We ran r2SCAN with HSE06 band edges on Mg on Y's site in Y3InO6 (R-3) (remark: further charges may be stable) and found that its transition level ε(0/−) measured from the VBM is 1.19 eV and its transition level ε(0/−) measured down from the CBM is 4.01 eV. When the point defect Sn_{Ga} in half-Heusler TaPtGa is calculated with DD-RSH-CAM (remark: further charges may be stable), the transition level ε(+/0) measured from the VBM is 1.25 eV and the transition level ε(+/0) measured down from the CBM is 0.00 eV.